First-principles data

Crystal  Space group  Method  Result
tetragonal CuBS2  I-42d  G0W0 from r²SCAN, before the exciton  computed band gap by G0W0, before the exciton 2.56 eV
orthorhombic TaNb4C5  Immm  r²SCAN, intrinsic part, bands filled at 300 K  spin Hall conductivity in r2SCAN -122 ħ/e S/cm